* B19 MoIr(001) surface, film thickness 19.2 Å: r²SCAN γ_surf 2.58 J/m2
* InGaAl2P4(010) surface (No. 8), film thickness 7.9 Å: PET-OMat-S (machine-learned potential) γ_surf 0.75 J/m2
* Ga2AsCl(010) surface (No. 31), film thickness 8.4 Å: PBE+D4 (remark: doubtful: the cell's symmetry or starting geometry may have kept it from a lower structure) γ_surf 0.86 J/m2
* orthorhombic caesium lead bromide(010) surface (No. 62), film thickness 9.1 Å: r²SCAN (remark: doubtful: it includes the strain energy of another functional's geometry) γ_surf 0.19 J/m2